According to r2SCAN on HSE06 geometries, Fe at an interstitial site (Fe_i) in alpha-quartz silica (charge +1, spin 3/2, about C2 symmetry, nucleus: O with 2 Si at 1.65 Å and 1 Fe at 2.11 Å, 2.11 Å from the atom with the most spin, mean of 2 alike) (remark: in a test radical the isotropic part was over 25% off the all-electron value) has an isotropic ¹⁷O hyperfine coupling a of -6.96 MHz and an axial ¹⁷O hyperfine coupling b (A∥ = a + 2b) of -1.31 MHz.

At the HSE06 level, the O-O pair (O_i–O_i) in m-hafnium oxide (charge +1, spin 1/2, about C1 symmetry, nucleus: O with 3 Hf at 2.05 to 2.11 Å and 1 O at 2.25 Å, 2.25 Å from the atom with the most spin) shows an isotropic ¹⁷O hyperfine coupling a of -25.4 MHz, an axial ¹⁷O hyperfine coupling b (A∥ = a + 2b) of -19.3 MHz, a quadrupole coupling eQVzz/h of ¹⁷O of 1.19 MHz, a field-gradient asymmetry η of 0.20, a net spin on the atom (in its Voronoi cell) of 0.110 electrons and a net s spin on the atom (in its PAW sphere) of 0.004 electrons.